Relaxed structures from a DFT study of interstitial Mn in Ga3AlAs4 (P-43m)

They can include metastable forms and reference structures, such as a clean host or a free molecule. Learned potentials proposed many of the starting structures, and made any amorphous part.

A periodic cell (Al6As24Ga18Mn, charge -3), relaxed in DD-RSH-CAM with forces of up to 0.11 eV/Å left:
49
Lattice="-5.6712 -5.6712 5.6712 -5.6712 5.6712 5.6712 -5.6712 0 -11.3425" pbc="T T T"
Ga -8.469 -0.021 -8.528
As -9.89 -1.4 -7.08
As -7.037 1.396 -7.142
Ga -8.452 -2.927 -5.772
Al -11.306 -0.01 -5.66
Al -5.644 -0.019 -5.717
Ga -8.484 2.756 -5.715
As -10.076 -4.318 -4.306
As -7.08 -1.288 -4.29
As -9.918 1.407 -4.26
Mn -7.953 -3.472 -3.381
Ga -2.82 0.008 -2.875
Ga -5.634 2.747 -2.866
Ga -11.333 2.863 -2.882
Ga -11.284 -2.791 -2.835
Ga -8.555 -0.047 -2.815
As -12.685 1.337 -1.543
As -9.912 4.257 -1.451
As -4.231 -1.38 -1.415
As -7.08 1.389 -1.431
As -6.972 -4.185 -1.25
As -10.008 -1.326 -1.345
Ga -8.505 -2.753 -0.035
Al -5.664 0.009 -0.005
Ga -8.5 2.819 -0.034
Al -12.144 0.777 0.8
As -9.878 -4.264 1.349
As -12.688 -1.569 1.328
As -7.041 -1.42 1.42
As -9.823 1.381 1.414
As -4.236 1.405 1.403
As -7.069 4.226 1.402
Ga -5.626 -2.832 2.835
Ga -14.073 -0.121 2.762
Ga -8.451 -0.013 2.844
Ga -11.227 2.82 2.806
Ga -5.674 2.797 2.822
As -7.065 -4.267 4.211
As -9.911 -1.457 4.221
As -4.233 4.209 4.229
As -7.064 1.397 4.281
Ga -8.482 -2.866 5.64
Ga -8.545 2.789 5.641
Al -5.676 5.605 5.619
Al -11.312 -0.044 5.658
As -7.064 -1.436 7.045
As -7.115 4.231 7.023
As -9.936 1.373 7.082
Ga -8.493 -0.038 8.467

A periodic cell (Al6As24Ga18Mn, charge -3, net moment 4 μB), relaxed in DD-RSH-CAM with forces of up to 0.13 eV/Å left:
49
Lattice="-5.6712 -5.6712 5.6712 -5.6712 5.6712 5.6712 -5.6712 0 -11.3425" pbc="T T T"
As -7.052 1.415 -7.182
Ga -8.493 -2.882 -5.813
Al -5.61 0.061 -5.774
Al -11.299 0.002 -5.669
Ga -8.48 2.772 -5.717
As -10.144 -4.304 -4.487
As -6.96 -1.262 -4.324
As -9.893 1.396 -4.262
Mn -8.246 -3.203 -3.121
Ga -11.323 -2.819 -2.925
Ga -8.46 -0.021 -2.858
Ga -2.841 -0.009 -2.911
Ga -11.309 2.831 -2.857
Ga -5.641 2.782 -2.852
Ga -14.152 -0.023 -2.834
As -9.886 -1.437 -1.467
As -12.686 1.354 -1.487
As -4.216 -1.375 -1.401
As -7.072 1.402 -1.415
As -9.917 4.247 -1.42
Ga -8.442 -2.799 -0.001
Al -5.657 0.012 -0.012
Ga -8.499 2.828 -0.01
Al -12.166 0.801 0.85
As -12.69 -1.534 1.338
As -9.887 -4.25 1.352
As -7.027 -1.406 1.42
As -9.841 1.37 1.418
As -4.231 1.41 1.385
As -7.06 4.201 1.424
Ga -14.146 -0.131 2.744
Ga -5.632 -2.858 2.831
Ga -2.804 -0.016 2.781
Ga -5.661 2.762 2.828
Ga -8.461 -0.022 2.853
Ga -11.211 2.801 2.867
As -7.097 -4.284 4.179
As -9.889 -1.471 4.241
As -4.244 -1.38 4.221
As -4.237 4.195 4.223
As -7.06 1.391 4.284
As -12.602 1.371 4.471
Ga -8.456 -2.884 5.644
Al -5.766 5.547 5.552
Al -11.25 -0.105 5.732
Ga -8.536 2.775 5.651
As -7.075 -1.402 7.035
As -9.905 1.376 7.109
As -7.104 4.18 7.05

A periodic cell (Al6As24Ga18Mn, charge -2, net moment 3 μB), relaxed in DD-RSH-CAM with forces of up to 0.20 eV/Å left:
49
Lattice="-5.6712 -5.6712 5.6712 -5.6712 5.6712 5.6712 -5.6712 0 -11.3425" pbc="T T T"
As -7.05 1.415 -7.168
Ga -8.51 -2.89 -5.811
Al -5.598 0.059 -5.773
Al -11.324 0.003 -5.675
Ga -8.486 2.76 -5.71
As -10.131 -4.317 -4.445
As -6.981 -1.267 -4.343
As -9.91 1.393 -4.26
Mn -8.2 -3.21 -3.148
Ga -11.319 -2.825 -2.909
Ga -8.474 -0.019 -2.858
Ga -2.83 -0.016 -2.896
Ga -11.314 2.828 -2.856
Ga -5.639 2.765 -2.855
Ga -14.158 -0.027 -2.839
As -9.899 -1.433 -1.451
As -12.701 1.365 -1.487
As -4.22 -1.374 -1.395
As -7.076 1.395 -1.42
As -9.905 4.239 -1.433
Ga -8.449 -2.812 -0.014
Al -5.656 0.012 -0.004
Ga -8.494 2.823 -0.017
Al -12.151 0.778 0.827
As -12.682 -1.556 1.333
As -9.878 -4.258 1.358
As -7.044 -1.402 1.409
As -9.843 1.38 1.411
As -4.223 1.408 1.388
As -7.06 4.204 1.423
Ga -14.115 -0.131 2.749
Ga -5.644 -2.832 2.824
Ga -8.469 -0.024 2.845
Ga -2.804 -0.018 2.792
Ga -5.656 2.778 2.828
Ga -11.205 2.807 2.861
As -7.091 -4.277 4.186
As -9.895 -1.466 4.231
As -4.253 -1.377 4.228
As -4.232 4.198 4.226
As -7.074 1.397 4.27
As -12.603 1.365 4.462
Al -5.753 5.559 5.55
Ga -8.463 -2.862 5.642
Al -11.246 -0.108 5.736
Ga -8.529 2.797 5.662
As -7.074 -1.407 7.046
As -9.909 1.383 7.112
As -7.097 4.199 7.054

A periodic cell (Al6As24Ga18Mn, charge -1, net moment 4 μB), relaxed in DD-RSH-CAM:
49
Lattice="-5.6712 -5.6712 5.6712 -5.6712 5.6712 5.6712 -5.6712 0 -11.3425" pbc="T T T"
As -7.102 1.401 -7.096
Ga -8.522 -2.83 -5.747
Al -5.606 0.077 -5.735
Ga -8.511 2.822 -5.684
As -9.986 -4.319 -4.305
As -7.022 -1.352 -4.317
As -9.951 1.431 -4.276
As -4.246 1.41 -4.242
Ga -11.423 -2.836 -2.85
Mn -8.492 -2.846 -2.845
Ga -2.818 -0.007 -2.826
Ga -8.503 0.106 -2.841
Ga -11.357 2.827 -2.841
Ga -5.66 2.828 -2.831
As -9.982 -1.357 -1.367
As -4.248 -1.389 -1.395
As -12.769 1.407 -1.427
As -7.065 1.431 -1.394
As -9.942 4.212 -1.397
Al -5.656 0.01 0.008
Ga -8.502 2.821 0.014
Ga -8.494 -2.831 0.07
Al -11.399 0.077 0.058
As -12.738 -1.457 1.393
As -7.062 -1.385 1.42
As -1.426 -1.417 1.418
As -9.908 1.398 1.429
As -4.252 1.424 1.407
As -7.091 4.247 1.429
Ga -5.67 -2.823 2.834
Ga -14.175 -0.112 2.836
Ga -2.851 -0.006 2.815
Ga -11.264 2.83 2.847
Ga -5.669 2.837 2.832
Ga -8.489 -0.01 2.858
As -7.08 -4.25 4.249
As -4.251 4.246 4.243
As -9.915 -1.421 4.256
As -4.282 -1.382 4.251
As -12.703 1.344 4.314
As -7.087 1.428 4.258
Al -5.732 5.597 5.602
Ga -8.5 -2.832 5.666
Al -11.277 -0.075 5.74
Al -5.688 0.013 5.661
Ga -8.51 2.843 5.673
As -7.097 -1.387 7.063
As -9.927 1.423 7.09
Ga -8.524 -0.008 8.496

A periodic cell (Al6As24Ga18Mn, charge +2, net moment 5 μB), relaxed in HSE06:
49
Lattice="-5.6712 -5.6712 5.6712 -5.6712 5.6712 5.6712 -5.6712 0 -11.3425" pbc="T T T"
Ga -8.489 -0.011 -8.499
As -9.896 -1.404 -7.059
As -7.1 1.427 -7.094
Ga -8.491 -2.855 -5.669
Al -5.734 -0.059 -5.736
Al -11.339 -0.007 -5.667
Ga -8.523 2.818 -5.672
Al -11.278 5.61 -5.611
As -7.097 -1.421 -4.251
As -9.934 1.409 -4.26
As -4.293 1.378 -4.294
As -9.919 -4.248 -4.25
As -12.737 -1.406 -4.231
As -12.757 4.245 -4.242
Ga -5.683 -2.834 -2.853
Ga -8.525 -0.009 -2.859
Ga -11.341 -2.855 -2.834
Ga -2.838 -0.106 -2.836
Ga -14.161 -0.003 -2.816
Ga -11.339 2.818 -2.837
Ga -5.789 2.834 -2.846
As -4.266 -1.454 -1.405
As -15.585 -1.423 -1.426
As -9.952 -1.4 -1.435
As -12.75 1.415 -1.415
As -7.123 1.397 -1.415
As -9.923 4.247 -1.431
Ga -8.514 -2.833 -0.113
Al -5.614 0.056 -0.058
Al -11.351 -0.001 -0.002
Ga -8.524 2.84 -0.012
As -12.785 -1.407 1.391
As -7.045 -1.385 1.375
As -9.941 1.43 1.399
As -4.255 1.402 1.445
As -7.079 4.223 1.403
Mn -8.505 -2.839 2.833
Ga -5.552 -2.829 2.844
Ga -14.194 -0.008 2.827
Ga -8.503 0.106 2.833
Ga -5.663 2.84 2.847
As -12.752 1.4 4.228
As -7.045 -4.294 4.288
As -9.965 -1.386 4.29
As -7.066 1.428 4.27
Al -11.393 0.054 5.726
Ga -8.487 2.837 5.681
Ga -8.495 -2.835 5.78
As -9.893 1.403 7.085

A periodic cell (Al6As24Ga18Mn, charge +1, net moment 4 μB), relaxed in DD-RSH-CAM:
49
Lattice="-5.6712 -5.6712 5.6712 -5.6712 5.6712 5.6712 -5.6712 0 -11.3425" pbc="T T T"
As -9.872 -1.352 -7.128
As -7.074 1.41 -7.072
As -9.918 4.219 -7.092
Mn -11.331 -2.836 -5.652
Ga -8.406 -2.802 -5.672
Al -5.654 0.004 -5.67
Al -11.332 0.074 -5.662
Ga -8.488 2.843 -5.662
Al -11.33 5.562 -5.665
As -9.874 -4.326 -4.223
As -7.054 -1.393 -4.236
As -12.806 -1.347 -4.2
As -9.904 1.428 -4.248
As -12.758 4.22 -4.249
Ga -2.897 -0.065 -2.905
Ga -8.492 0.009 -2.84
Ga -14.248 0.064 -2.761
Ga -11.315 2.845 -2.831
Ga -5.669 2.824 -2.833
Ga -11.325 -2.799 -2.749
As -7.067 -4.24 -1.404
As -9.895 -1.385 -1.397
As -4.261 -1.426 -1.403
As -12.723 1.412 -1.419
As -7.076 1.416 -1.416
As -9.925 4.251 -1.395
Ga -8.495 -2.839 0.001
Al -11.329 0.004 0.007
Al -5.671 0.005 -0.015
Ga -8.497 2.815 -0.001
As -9.927 -4.236 1.405
As -12.729 -1.419 1.402
As -7.097 -1.387 1.401
As -9.924 1.42 1.413
As -4.277 1.41 1.41
As -7.071 4.243 1.398
Ga -5.68 -2.819 2.749
Ga -8.511 0.015 2.83
Ga -2.76 0.061 2.76
Ga -11.325 2.824 2.835
Ga -5.683 2.832 2.829
Ga -14.098 -0.075 2.904
As -7.113 -4.316 4.223
As -9.94 -1.394 4.238
As -7.093 1.42 4.245
Ga -8.591 -2.827 5.657
Al -11.346 0.003 5.672
Ga -8.507 2.832 5.658
As -9.928 1.414 7.067

A periodic cell (Al6As24Ga18Mn, net moment 3 μB), relaxed in DD-RSH-CAM with forces of up to 0.18 eV/Å left:
49
Lattice="-5.6712 -5.6712 5.6712 -5.6712 5.6712 5.6712 -5.6712 0 -11.3425" pbc="T T T"
As -7.09 1.412 -7.104
Ga -8.492 -2.812 -5.769
Al -5.607 0.06 -5.738
Ga -8.504 2.839 -5.702
As -9.955 -4.294 -4.316
As -7.021 -1.351 -4.309
As -9.935 1.437 -4.297
Ga -11.414 -2.817 -2.856
Ga -2.801 0.015 -2.852
Ga -8.497 0.123 -2.851
Ga -11.335 2.844 -2.866
Mn -8.479 -2.814 -2.818
As -12.742 1.42 -1.451
As -4.217 -1.383 -1.416
As -9.969 -1.338 -1.382
As -7.042 1.442 -1.416
As -9.925 4.229 -1.415
Al -5.643 0.013 -0.017
Al -11.386 0.068 0.042
Ga -8.473 2.846 -0.009
Ga -8.477 -2.813 0.055
As -9.904 -4.254 1.406
As -12.731 -1.444 1.385
As -7.045 -1.381 1.408
As -1.404 -1.403 1.398
As -9.883 1.411 1.394
As -4.24 1.431 1.385
As -7.069 4.259 1.412
Ga -11.306 -2.824 2.822
Ga -5.648 -2.824 2.82
Ga -14.161 -0.1 2.82
Ga -8.476 0.01 2.834
Ga -2.828 0.015 2.796
Ga -11.225 2.843 2.823
Ga -5.645 2.837 2.815
As -7.065 -4.237 4.234
As -9.898 -1.405 4.237
As -4.254 -1.376 4.227
As -7.063 1.433 4.239
As -12.684 1.366 4.281
Ga -8.488 -2.83 5.649
Al -5.665 0.012 5.648
Al -5.701 5.631 5.602
Al -11.269 -0.046 5.714
Ga -8.479 2.844 5.654
As -7.087 -1.383 7.051
As -9.906 1.443 7.07
Ga -8.506 0.011 8.482
As -9.909 -1.408 9.899

A periodic cell (Al6As24Ga18Mn, charge +2, net moment 5 μB), relaxed in DD-RSH-CAM:
49
Lattice="-5.6712 -5.6712 5.6712 -5.6712 5.6712 5.6712 -5.6712 0 -11.3425" pbc="T T T"
As -9.939 -1.446 -7.073
As -7.033 1.369 -7.041
Ga -8.484 -2.832 -5.667
Al -11.401 -5.603 -5.607
Al -5.601 -0.064 -5.604
Ga -8.499 2.84 -5.561
As -9.885 -4.269 -4.261
As -12.705 -1.368 -4.306
As -7.086 -1.421 -4.245
As -9.931 1.402 -4.225
Ga -11.221 -2.829 -2.831
Ga -8.486 -0.006 -2.826
Ga -2.853 -0.006 -2.847
Ga -11.333 2.841 -2.82
Ga -5.67 2.826 -2.837
As -9.899 -1.399 -1.39
As -4.254 -1.42 -1.429
As -12.732 1.425 -1.396
As -7.09 1.429 -1.42
As -9.915 4.253 -1.421
Al -5.74 -0.065 -0.068
Ga -8.492 -2.849 -0.002
Al -11.33 0 0.005
Ga -8.519 2.822 -0.003
As -9.92 -4.242 1.419
As -12.732 -1.395 1.431
As -7.097 -1.418 1.421
As -9.933 1.418 1.411
As -4.307 1.369 1.367
As -7.112 4.271 1.389
Ga -5.677 -2.83 2.818
Ga -2.835 -0.106 2.835
Ga -8.526 -0.004 2.812
Ga -11.341 2.824 2.834
Ga -5.79 2.841 2.829
Ga -14.157 -0.004 2.857
As -7.079 -4.269 4.223
As -9.951 -1.394 4.238
As -12.749 1.417 4.258
As -7.126 1.402 4.259
As -4.307 4.304 4.305
Ga -8.514 -2.831 5.557
Al -5.612 0.069 5.607
Al -11.354 0 5.666
Ga -8.528 2.84 5.663
As -9.95 1.425 7.065
As -7.074 4.224 7.072
Mn -8.505 -2.834 8.506
Ga -8.506 0.112 8.506
